Computed values

[hybrid DFT (HSE06)] RbYbBr₃ in #221: density = 4.563 g/cm³, mean distance to the nearest neighbour = 3.064 Å, lattice constant a = 5.660 Å, mean distance from the Rb site to its 12 nearest neighbours = 4.002 Å
[GAM] Cu₆SbSn in #187: density of states within about 0.2 eV of the Fermi level = 0.231 states/eV per atom
[r²SCAN+D3(BJ)] NbSn₂Se₂S₄ in #12, (001) plane strained biaxially by -0.75%: volume = 23.2 Å³/atom
[DFT-PBEsol] L1₂-ordered Pt₃Ag, ε = +1% along [110], all other strain components zero: mean Fermi velocity = 4.261 10⁵ m/s, energy relative to the unstrained cell = 1.360 meV/atom, uniaxial stress, positive in tension = 3.205 GPa
[WC] MgCu₂SiSSe₃ in #8, (001) plane strained biaxially by -0.8%: theoretical smallest direct gap = 1.138 eV
[r²SCAN+rVV10] alpha-lead(II) oxide: mean electron mass = 0.32 m_e
[hybrid DFT (HSE06)] Mn₂RhAuSb₂ in #115: net moment = 1.44 μB/atom
[DFT-PBEsol] MgCdMn₂Te₄ in #160 (remark: not the ground state): volume = 32.1 Å³/atom
[OFR2] Fe₇Pt in #47, constrained to the Fe₇Ni lattice: net moment = 2.32 μB/atom
[evGW@r²SCAN] mercurous bromide in #139, constrained to the HgCl lattice: theoretical band gap = 3.47 eV
[DFT (r2SCAN)] vanadyl phosphate in #129, initial symmetry P4/n: elastic Debye temperature = 537.5 K
[HSE12s] Mg₂Sc₆O in #225: theoretical band gap = 0.00 eV